First-principles data

When the reaction Si-O + HF → Si-F + H-O of one molecule with one Si-O bond in non-crystalline Al₂SiO₅ (at one 1.58 Å bond of the attacked SiO4 unit, selected for low transition-state energy, the leaving O bridging 1 Si and 1 Al at an angle of 142°) is calculated with PBE0-D3(BJ) on r²SCAN+rVV10 geometries (remark: not checked against measurements; a learned potential made the glass; the search is unsure in glasses with a metal), the energy of the unreacted molecule adjacent to the bond vs. the isolated molecule and guest-free glass is -0.59 eV.
When the gas-phase reaction In(NEtMe)3 → InH(NEtMe)2 + MeN=CHMe is calculated with transition-state theory on r²SCAN-D4//PBE0-D3(BJ) (remark: not checked against measurements), the log10[k∞(200 °C)/s⁻¹] is -0.7, the log10[k∞(300 °C)/s⁻¹] is 1.7 and the log10[k∞(400 °C)/s⁻¹] is 3.4.
We ran LAK + Boltzmann transport with a constant relaxation time on NbSn2 (Fddd) (r2SCAN structure, axes a < b < c) (remark: the same calculation in r2SCAN missed its lab check on Hall coefficients for a constant mean free path; a component's sign depends on the scattering that is assumed) and found that its ordinary Hall coefficient for B ∥ a and ωcτ ≪ 1 at 295 K (RH < 0 for electrons) is -6.23 ×10⁻¹⁰ m³/C, its ordinary Hall effect (OHE) coefficient in a weak b-axis magnetic field at 295 K (negative for electrons) is -6.05 ×10⁻¹⁰ m³/C, its 295 K low-field ordinary Hall coefficient (B along c, electrons negative, holes positive) is -8.66 ×10⁻¹⁰ m³/C and its low-field ordinary Hall constant at 295 K, averaged over field directions (positive if hole-like) is -6.98 ×10⁻¹⁰ m³/C.
We ran r2SCAN on a defect pair of a carbon-for-sulfur substitution and an interstitial hydrogen atom in 2H-molybdenum disulfide (2H polytype, at the measured lattice, charge -1, atom: C with 1 H at 1.09 Å and 3 Mo at 2.11 Å, part of the defect) and found that its QTAIM atomic charge of C in the ground state is -0.87 e.
We ran RPBE on the Σ55 (756)[11-2] symmetric tilt grain boundary in fcc Rh (remark: not checked against measurements) and found that its work of separation, W_sep is 2.87 J/m2.
We ran LAK on r²SCAN geometries on an O atom (bonded to 1 In, 1 Ga and 2 Zn; 2.90 Å from the defect) at interstitial H (charge -1; as H on metal; nearest metals Zn at 1.7 Å, In at 1.9 Å, In at 2.6 Å, Zn at 2.7 Å and In at 3.0 Å) in amorphous In-Ga-Zn oxide (In:Ga:Zn = 2:1:1) (remark: such values missed their lab check; a learned potential made the glass; usually not the lowest form at this charge) and found that its C_Q(¹⁷O) is 3.71 MHz.
We ran RPBE//rev-vdW-DF2 on CuCl(ads) on Cu(111) (remark: the same calculation in rev-vdW-DF2 missed its lab check) and found that its adsorption energy (negative values indicate binding) is -1.68 eV and its formation energy E_f with respect to solid copper and gaseous HCl and H₂ is -0.05 eV.
We ran ωB97M-V/SMD//B3LYP-D4 with no outer waters on aqueous [Fe(NH3)(OH)(H2O)3]⁺ (trigonal bipyramidal, quintet) and found that its orbital energy of the HOMO is -8.474 eV, its lowest unoccupied MO energy (orbital may be spatially diffuse) is 0.494 eV, its solvation energy from a continuum solvent model is -362.9 kJ mol⁻¹ and its dipole moment (origin at the center of mass) is 8.77 D.
We ran r²SCAN+rVV10 on a gain peak (mostly the Si-H stretch of SiH3 bonded to Si) in the infrared difference spectrum (after less before, reacting groups only, field normal to the surface, 20 cm-1 line width) of the step Si2H6(g) → Si2H5* + H* (at two bonded surface atoms (bare Ge and bare Ge)) on Si(110) with adsorbed H covering the rest of the surface (cell area 1.3 nm²) (remark: the product may have lower forms) and found that its ω_harm is 2194 cm-1.
We ran r²SCAN-D4//PBE0-D3(BJ) on the gas-phase reaction [InCl2(NH2)]2 → 2 InCl2(NH2) (remark: not checked against measurements) and found that its dissociation enthalpy at 298 K is 239.2 kJ mol⁻¹.
We ran r2SCAN on an O atom (bonded to 1 In and 2 Ga at 1.81 to 2.12 Å) (the higher in coupling of 2 such) in amorphous ternary oxide containing indium and gallium in a mole ratio of 1 to 1 (non-defective cell, melt-quench realization 4) (remark: such values missed their lab check; a learned potential made the glass) and found that its C_Q(¹⁷O) is 6.48 MHz and its EFG asymmetry parameter η is 0.39.
When the Mg + Ir system (two neutral atoms in free space) (lowest electronic state found, head-on collision, vs. center-of-mass energy) is calculated with scalar-relativistic r²SCAN (remark: not checked against measurements; lacks spin-orbit coupling, which matters here), the distance of closest approach at 1 eV is 1.840 Å, the distance of closest approach at 3 eV is 1.728 Å, the distance of closest approach at 10 eV is 1.524 Å, the distance of closest approach at 30 eV is 1.278 Å and the distance of closest approach at 100 eV is 1.012 Å.